Calculated properties

crystal	symmetry	case	functional	calculated smallest direct gap [eV]
distrontium silicate (Sr₂SiO₄)	I4/mmm, #139	fixed Ca₂SiO₄ cell	TM	4.329